Computed values

harmonic transition-state theory on r²SCAN+rVV10//rev-vdW-DF2 run on SiHF3* → SiF3* + H* on Rh(111) (remark: the same calculation in rev-vdW-DF2 missed its lab check on barriers; it probably has a faster way to split; no saddle was found on the path; the slab's lower magnetic state isn't used) finished: lg(k_fwd/s⁻¹) at 200 °C = 12.4, lg(k_fwd/s⁻¹) at 300 °C = 12.6, lg(k_fwd/s⁻¹) at 400 °C = 12.7, log10(k_rev/s⁻¹) at 300 °C, per site at unit coverages = -0.6, log₁₀ of the surface reaction probability per collision from the gas phase at 300 °C = -0.2
optB88-vdW//r²SCAN+rVV10 run on hydroxylated monoclinic ZrO2(-111), with 4.5 bridging OH per nm², reaction MoCl5 → MoCl4* + Cl* at a full inhibitor layer of acetic acid (bound by AcOH + OH* → C2H3O2* + H2O; 4.5 per nm²), 1.33 nm² cell (remark: not checked against measurements; a higher saddle may lie on the way; an unconfirmed saddle; other bonds change too) finished: apparent barrier (transition state vs. separated reactants) = 0.14 eV, Ea from the adsorbed state = 1.01 eV, shift of the transition-state energy by the inhibitor, inhibited less uninhibited surface, each at its best site = 2.87 eV
PBE0-D3(BJ)//ωB97X-D3(BJ) run on gas-phase negative ion formation via e⁻ + PbH2 → PbH + H⁻ (remark: not checked against measurements) finished: thermochemical threshold Eth(0 K) = 1.51 eV
harmonic transition-state theory on optB88-vdW//rev-vdW-DF2 run on the reaction W(C6H6)2* → W(C6H6)* + C6H6* on Si-terminated tetragonal WSi2(112) (remark: the same calculation in rev-vdW-DF2 missed its lab check on barriers; the path may rise further; the barrier may be far too high, as the path may not begin at the reactant's lowest pose; only an estimate, as no saddle converged) finished: lg(k_fwd/s⁻¹) at 200 °C = -7.4, lg(k_fwd/s⁻¹) at 300 °C = -3.7, lg(k_fwd/s⁻¹) at 400 °C = -1.1, log10(k_rev/s⁻¹) at 300 °C, per site at unit coverages = -33.1, log₁₀ of the surface reaction probability per collision from the gas phase at 300 °C = -9.8
DFT-r2SCAN run on diffusion of the Si self-interstitial along the coincidence interface of Si-terminated CoSi2(111) with Ru(0001), matched at 7:13 surface cells, rotated by 5.2°, Ru strained by 2% and 2% (remark: this method missed its lab check; an idealized interface; metastable, as the host can rebuild around the defect; the defect's lowest form includes an antisite, and might come apart) finished: energy barrier to migration along [-101] = 1.99 eV, energy barrier to migration along [1-21] = 1.99 eV, minimum migration barrier over directions, relative to the bulk value = -1.04 eV, migration barrier in the easiest direction minus the bulk's, plus the segregation energy = -2.54 eV
r²SCAN-D4//ωB97X-D3(BJ) run on the reactant complex of the gas-phase ligand exchange Rh(acac)(cod) + Al(CH3)3 → Rh(CH3)(cod) + Al(acac)(CH3)2, singlet; acac: acetylacetonate, cod: 1,5-cyclooctadiene (remark: not checked against measurements) finished: H_rel (298 K, separated reactants as zero) = -65.4 kJ mol⁻¹
CCSD(T)//ωB97X-D3(BJ) run on gaseous In(vinyl), name: vinylindium (remark: not checked against measurements) finished: vertical ionization energy = 7.77 eV, adiabatic ionization potential = 7.56 eV, EA_v = 0.14 eV, adiabatic electron affinity (AEA) = 0.24 eV, negative-ion vertical detachment energy = 0.24 eV
DFT-PBEsol run on La-Pt compound La3Pt4 [R-3, rhombohedral], crystal structure from r2SCAN finished: ballistic-limit conductance per cross-sectional area, current crossing the (0001) plane = 0.321 ×10¹⁵ S/m², ballistic-limit conductance per cross-sectional area, current crossing the (10-10) plane = 0.220 ×10¹⁵ S/m², ballistic-limit conductance per cross-sectional area, current crossing the (11-20) plane = 0.218 ×10¹⁵ S/m², ballistic-limit conductance per cross-sectional area, current crossing the (10-11) plane = 0.302 ×10¹⁵ S/m²
PBE0-D3(BJ)//ωB97X-D3(BJ) run on gas-phase dissociative electron attachment e⁻ + Ru(MeCp)H → Ru(MeCp) + H⁻ (remark: not checked against measurements) finished: thermochemical threshold Eth(0 K) = 2.53 eV
detailed balance with unit sticking on optB88-vdW//rev-vdW-DF2 run on cyclo[C(CHCH3)CHCHCHCH] adsorbed on Al-terminated RuAl(100) (remark: the same calculation in rev-vdW-DF2 missed its lab check on binding energies) finished: log10 of the desorption rate constant in s⁻¹ at 200 °C = -9.6, log10 of the desorption rate constant in s⁻¹ at 300 °C = -4.7, log10 of the desorption rate constant in s⁻¹ at 400 °C = -1.3
rev-vdW-DF2 run on CHCHCHC adsorbed on the TiSi2 (131) facet terminated by silicon and titanium (C54 structure, a axis shortest, c axis longest) finished: nearest surface Si distance from adsorbate C = 1.84 Å, nearest surface Ti distance from adsorbate C = 2.26 Å, longest C-C bond length in the adsorbate = 1.46 Å, longest carbon-hydrogen bond length in the adsorbate = 1.11 Å
r²SCAN+rVV10 run on monoclinic HfO2(-111) hydroxylated to 2.3 bridged and 2.3 terminal OH groups/nm², Hf atom (in C12H30HfN3; bonded to 3 N and C, and to 2 O of the surface) of the adsorbed product of the step O-H* + Hf(NEt2)4 → O-Hf(NEt2)3* + HNEt2, areal coverage of 0.76 per square nanometer (remark: the product may have lower forms) finished: shortest Hf-N bond distance = 2.06 Å, d_max(Hf–N) = 2.21 Å, internuclear distance of the hafnium-carbon bond = 2.50 Å, shortest Hf–O bond length to the surface = 1.93 Å, maximum bond length r_max(Hf–O_surf) = 2.24 Å, perpendicular height above the outermost heavy atom of the adsorbate-free substrate = 0.9 Å
DFT-r2SCAN run on amorphous ternary oxide containing indium and zinc in a mole ratio of 1 to 3, O atom (neighbours Zn at 1.95 Å (which has 4 O), Zn at 1.97 Å (4 O), In at 2.17 Å (6 O), In at 2.19 Å (5 O); 2.5 Å from the defect) at interstitial H (charge -1; as H on metal; nearest metals Zn at 1.8 Å, Zn at 1.9 Å, In at 2.1 Å, Zn at 2.9 Å and Zn at 3.0 Å) (remark: such values missed their lab check; a learned potential made the glass; usually not the lowest form at this charge) finished: electric quadrupole coupling constant C_Q of the O-17 nucleus = 1.85 MHz, EFG asymmetry parameter η = 0.16
r²SCAN+rVV10 run on non-polar orthorhombic (Pbcn) HfO2 with Sc on 6.25% of the cation sites and compensating vacancies on 1.56% of the O sites, clamped to the polar phase's (001) plane at -3% biaxial strain, in its own lowest orientation, one quasi-random Hf30Sc2O63 cell finished: average Bader charge of Sc = 2.11 e, average Bader charge of Hf = 2.73 e, average Bader charge of O = -1.36 e
ωB97M-V/SMD//B3LYP-D4 with no outer waters run on [SbCl2(OH)4]⁻(aq), octahedral coordination, spin singlet finished: intrinsic atomic orbital partial charge on antimony = 2.15 e, mean q_IAO per Cl ligand = -0.52 e, mean IAO partial charge on the OH ligands = -0.53 e, maximum hydrogen IAO charge = 0.401 e
ωB97M-V//ωB97X-D3(BJ) run on gaseous RhCl2Br, name: bromodichlororhodium (remark: a ground state's spin is unsure) finished: contribution of rhodium 4d atomic orbitals to the molecular orbital that loses an electron on vertical ionization = 45 %, contribution of bromine 4p atomic orbitals to the molecular orbital that loses an electron on vertical ionization = 40 %, contribution of chlorine 3p atomic orbitals to the molecular orbital that loses an electron on vertical ionization = 15 %, √⟨r²⟩ of the orbital emptied upon vertical ionization = 1.8 Å
DFT-r2SCAN run on niobium metal [Im-3m, cubic], shear plane (123), shear direction [-1-11], remaining stresses zero (remark: the structure may change to another form before the highest stress) finished: relative change in shear-plane spacing at 17.5% shear strain = -0.5 %, relative change in shear-plane spacing at 21% shear strain = 0.2 %, relative change in shear-plane spacing at 22.8% shear strain = 0.5 %, relative change in shear-plane spacing at 24.5% shear strain = 0.8 %
r²SCAN+rVV10 run on GaMe3 adsorbed on Si(110), with one H on each top Si atom, molecular adsorbate, areal density 0.80 nm⁻² finished: Q_Bader(adsorbate), net = -0.03 e, vacuum level shift ΔE_vac due to adsorption = 0.12 eV
HSE06-D3(BJ)//r²SCAN+rVV10 run on amorphous InGaZnO4 with 6.9 OH per nm², etch step *In + *OH + HI(g) → *In-I + H2O(g) (HI turning OH into H2O, with its I going to In), 1.16 nm² cell (remark: not checked against measurements; one patch of a glass that a learned potential made; the surface is metastable, as it has a lower form) finished: reactant adsorption energy before reaction (negative means binding) = -0.55 eV, energy of reaction between the separated reactants and the separated products = -1.43 eV, most favorable ΔEr among the sites examined, with reactants and products both at infinite separation = -1.59 eV, ΔE_rxn (separated reactants → adsorbed products, before desorption) = -1.90 eV
r²SCAN + Boltzmann transport run on MgIn3 [Pm-3m] (remark: this method missed its lab check) finished: phonon-limited electrical resistivity at 295 K = 8.05 micro-ohm cm, phonon-limited electrical resistivity at 373 K = 10.3 micro-ohm cm, phonon-limited electrical resistivity at 673 K = 19.3 micro-ohm cm
B2GP-PLYP-D3(BJ)//ωB97X-D3(BJ) run on removal of one chlorine atom from an isolated SeOCl molecule to leave SeO (remark: not checked against measurements) finished: bond dissociation energy (BDE) at 0 K = 2.15 eV
DFT-r2SCAN run on alpha-beryllia, substitutional Si on the Be site, q = +2 finished: Si self-force constant along the softest principal axis = 44.2 eV/Å², intermediate principal on-site spring constant k_mid of silicon = 49.2 eV/Å², largest eigenvalue of the on-site force-constant matrix of Si = 49.2 eV/Å²
B2GP-PLYP-D3(BJ)//ωB97X-D3(BJ) run on gas-phase dissociative electron attachment e⁻ + Ir(hfac)(CO)2 → Ir(CO)2 + hfac⁻, hfac: hexafluoroacetylacetonato (remark: not checked against measurements) finished: thermochemical threshold Eth(0 K) = 0.82 eV
r²SCAN-D4//PBE0-D3(BJ) run on gas-phase reaction [Sc(NCO)3]2 → 2 Sc(NCO)3 (remark: not checked against measurements) finished: dissociation enthalpy (T = 298 K) = 214.7 kJ mol⁻¹